| Crystal | Space group | Functional | Remark | Magnetization M [Bohr magnetons per atom] |
|---|---|---|---|---|
| chromium vanadium sulfide (Cr2VS3) | P63/mcm, hexagonal | r2SCAN | - | 0.0 |
| CsRu2Se3 | Cmcm | r²SCANh | - | 0.0 |
| Ta3N2S2 | P63/mmc, hexagonal | r²SCAN+rVV10 | - | 0.0 |
| La2GeI2 | R-3m, rhombohedral | PBE | - | 0.0 |
| strontium iron oxide (Sr2Fe3O8) | P-1, triclinic | r2SCAN | - | 0.0 |
| lanthanum iron oxide (LaFeO4) | I41/amd, tetragonal | r²SCAN+U | the magnetic order is undecided | 0.5 |
| thulium rhodium arsenide (TmRh6As4) | P-6m2, hexagonal | r2SCAN | 4f moments left out | 0.0 |
| Zr2ScCS2 | P63mc, hexagonal | PBEsol | - | 0.0 |